DFT results

ωB97X-D3(BJ) run on gaseous Cu(acac)(NH3), name: (acetylacetonato)(ammine)copper finished: min. Cu-O distance (centre to ligand) = 1.890 Å, longest Cu–O distance from the central atom to a ligand = 2.142 Å, Cu–N interatomic distance = 1.975 Å, minimum bond angle θ(N–Cu–O) = 93 °, largest N–Cu–O bond angle = 170 °, O–Cu–O angle = 97 °
PBE0-D3(BJ) run on gaseous Cu(acac)(OH2), acac: acetylacetonato finished: r_min(Cu–O), centre to ligand = 1.844 Å, longest Cu–O distance from central atom to ligand = 2.140 Å, central Cu atomic charge from intrinsic atomic orbitals = 0.67 e, QTAIM charge on the central Cu = 0.68 e
PBE0-D3(BJ) run on gaseous Cu(hfac)(NH3), hfac: hexafluoroacetylacetonato finished: r_min(Cu–O), centre to ligand = 1.864 Å, longest Cu–O distance from central atom to ligand = 2.184 Å, r(Cu-N) between the central atom and the ligand = 1.920 Å, central Cu atomic charge from intrinsic atomic orbitals = 0.65 e, QTAIM charge on the central Cu = 0.66 e